NaLiMnS$_{2}$ in P1, neutral Li vacancy, periodic cell with 30 atoms; DFT-HSE06 (remark: doubtful: the moment doesn't fit the electron count, so bands are partly filled on this k-mesh); calculated max. energy gap near E$_{F}$: 3.186 eV; calculated E$_{LUMO}$ − E$_{HOMO}$: 0.000 eV; total spin moment per cell: 0.500 μ_B; largest atomic spin magnetic moment: 4.169 μ_B
iron disilicide (FeSi$_{2}$) in Cmce; DFT (LDA); calculated max. energy gap near E$_{F}$: 0.667 eV; calculated E$_{LUMO}$ − E$_{HOMO}$: 0.667 eV [observed: band gap 0.87 eV (β, orthorhombic, 298 K, direct)]
tetragonal tungsten(VI) oxide in P4/ncc, Lu replacing W, 1/8 substitution; BEEF-vdW; calculated max. energy gap near E$_{F}$: 0.333 eV; calculated E$_{LUMO}$ − E$_{HOMO}$: 0.000 eV [observed: undoped WO3 (P21/c): band gap 2.8 eV (approximate)]
Sn$_{3}$Ge$_{4}$SeTe$_{6}$ in R3m, As replacing Se, 1/4 substitution; r²SCAN+rVV10; calculated max. energy gap near E$_{F}$: 0.213 eV; calculated E$_{LUMO}$ − E$_{HOMO}$: 0.000 eV
PbSnS2 in C2/m, neutral S vacancy (site 3 of 4), 48-atom cell; DFT-HSE06 (remark: doubtful: the cells may differ in a second way, such as a distortion that only some of them made, so their differences needn't come from the stated change); calculated max. energy gap near E$_{F}$: 0.528 eV; calculated E$_{LUMO}$ − E$_{HOMO}$: 0.528 eV [observed: undoped PbSnS2 (Pnma): optical gap 1.05 eV]
BiAlF$_{6}$ in R-3; WC; calculated max. energy gap near E$_{F}$: 5.490 eV; calculated E$_{LUMO}$ − E$_{HOMO}$: 5.490 eV
copper iodide (CuI), neutral I antisite on the Cu site in a sheet, periodic cell with 36 atoms; optPBE-vdW (remark: doubtful: the moment doesn't fit the electron count, so bands are partly filled on this k-mesh); calculated max. energy gap near E$_{F}$: 1.697 eV; calculated E$_{LUMO}$ − E$_{HOMO}$: 0.000 eV
ZrBrCl, free-standing 2D crystal; DFT-HSE06; calculated max. energy gap near E$_{F}$: 1.046 eV; calculated E$_{LUMO}$ − E$_{HOMO}$: 1.046 eV